DFT results

* CdHgSeTe (space group Pm), -0.8% uniaxial strain along [001]: MACE-MPA-0 (machine-learned potential) (remark: without LO-TO splitting) top optical phonon 161 cm⁻¹
* cubic InCu2Y (space group Fm-3m), on the lattice of HfCu2In: PBEsol theoretical band gap 0.0 eV
* trigonal GaZnRbBr6 (space group P312): r2SCAN+D3(BJ)+SOC energy of formation -1.3 eV per atom
* BSeCl (space group Amm2), +2% uniaxial strain along [010], other dimensions held: rVV10 lowest optical phonon at the zone centre (negative if imaginary) 62.68 cm⁻¹
* hexagonal Pd3Nb (space group P63/mmc): r2SCAN lattice constant a 5.509 Å, lattice constant c 4.656 Å, density 11.18 g/cm³, mean distance to the nearest neighbour 2.738 Å
* monoclinic Cu2B2STeSe2 (space group C2): LDA volume 17 Å³ per atom
* TiMoReS6 (space group Cm): r2SCAN+D3(BJ) density of states within about 0.2 eV of the Fermi level 0.172 states/eV per atom
* tetragonal SnAuMg2 (space group P4/mmm): PBEsol volume 20 Å³ per atom
* orthorhombic In2Al3As3Bi2 (space group Imm2): PBEsol energy of formation -0.1 eV per atom
* RhSi2 (space group I4/mcm): WC density of states within about 0.4 eV of the Fermi level 0.320 states/eV per atom
* tetragonal GaRh2Hf (space group I4/mmm): HSE06 density of states within about 0.4 eV of the Fermi level 0.446 states/eV per atom
* MgZnS2 (space group P-4m2): PET-OMAD-S+D3(BJ) (machine-learned potential) energy of formation -1.2 eV per atom